Within BLYP, the neutral Al vacancy (next to 9 Al and 2 Mn) in MnCoAl12 (Amm2) (28 atoms per supercell, pure elements as reference) (remark: doubtful: it includes the strain energy of another functional's geometry) is found to have a ΔEf of 0.60 eV.
Within DFT (r2SCAN), the (100) surface of Al5PSb4 (I-4) (9.5 Å thick film) is found to have an electron affinity of 4.48 eV.
Within PET-MAD-S 1.6 (machine-learned potential), Ca2N2S (C2/c) is found to have a bulk modulus B0 of 58 GPa.
A neutral Pt vacancy (site 1 of 2) in Y4RuPt3 (P4/mmm) (32-atom cell, from the pure elements) was studied in DFT (r2SCAN), where its ΔEf equals 2.25 eV.
The (100) surface of Hf2CuGe2 (C2/m) (8.9 Å thick film) was studied in DFT (PBEsol), where its surface energy per unit area equals 2.04 J m⁻².
Neutral Ti on the W site in HfTiWGe6 (P2) (36 atoms per supercell, pure elements as reference) was studied in hybrid DFT (HSE06) (remark: doubtful: it includes the strain energy of another functional's geometry), where its ΔEf equals -1.51 eV.
The (11-20) surface of CeGa2 (P6/mmm) (4.2 Å thick film) was studied in DFT (PBEsol), where its density of states within about 0.2 eV of the Fermi energy equals 2.935 states/eV per atom, its spin polarization near the Fermi level equals 61.68 % and its largest local spin magnetic moment μ_spin equals 0.984 μ_B.
O-site Cl in GdSnO (P4/nmm) (site fraction 1/8) was studied in DFT (r2SCAN), where its density of states within about 0.4 eV of the Fermi energy equals 0.228 states/eV per atom, its spin polarization near the Fermi level equals 4.18 % and its largest local spin magnetic moment μ_spin equals 6.922 μ_B.
The (11-20) surface of NiAs-type NbS (P63/mmc) (4.9 Å thick film) was studied in SG4 (remark: doubtful), where its density of states within about 0.2 eV of the Fermi energy equals 0.880 states/eV per atom.
Within r2SCAN+D3(BJ)-ATM, the neutral Se vacancy (site 1 of 3) in HfSn2Se6 (P-3m1) (supercell size: 36 atoms) (remark: doubtful: the moment doesn't fit the electron count, so bands are partly filled on this k-mesh) is found to have a total spin moment per cell of 1.237 μ_B and a largest local spin magnetic moment μ_spin of 0.139 μ_B.
Within DFT (PBEsol), NbPtGe (Pnma) is found to have a density of states within about 0.4 eV of the Fermi energy of 0.646 states/eV per atom, a Voigt–Reuss–Hill shear modulus of 65.32 GPa, a Young's modulus E in the Hill approximation of 178.0 GPa, a ν (Hill average) of 0.362, a vL (polycrystal) of 4.885 km/s and a shear sound speed (polycrystalline) of 2.269 km/s.
The (100) surface of LiAuS2 (C2/m) (10.1 Å thick film) was studied in DFT (PBEsol), where its electron affinity equals 5.41 eV.